DFT results

orthorhombic Ba2MnSe3 (barium manganese selenide) (Cmcm) | r²SCAN with spin–orbit coupling | Mn orbital moment for magnetization along [1 0.05 0]: 0.018 Bohr magnetons | Mn orbital moment for magnetization along [−0.45 1 0]: 0.017 Bohr magnetons
Co2FeGe (P4/mmm) | r²SCAN with spin–orbit coupling | mL(Fe) with spins along the c direction: 0.052 Bohr magnetons | m_orb(Fe) for M ∥ a: 0.047 Bohr magnetons
trigonal Cs2CaMnI6 (cesium calcium manganese iodide) (P-3m1) | r²SCAN with spin–orbit coupling | Mn orbital moment for magnetization along [0.16 0.33 1]: 0.028 Bohr magnetons | I orbital moment for magnetization along [0.16 0.33 1]: 0.002 Bohr magnetons | m_orb(Mn) for M ∥ a: 0.027 Bohr magnetons | m_orb(I) for M ∥ a: 0.002 Bohr magnetons
tetragonal Y2TiMnSi2 (yttrium titanium manganese silicide) (P-4m2) | r²SCAN with spin–orbit coupling | mL(Y) with spins along the c direction: -0.005 Bohr magnetons | mL(Ti) with spins along the c direction: -0.020 Bohr magnetons | mL(Mn) with spins along the c direction: 0.013 Bohr magnetons | m_orb(Y) for M ∥ a: -0.010 Bohr magnetons | m_orb(Ti) for M ∥ a: -0.020 Bohr magnetons | m_orb(Mn) for M ∥ a: 0.007 Bohr magnetons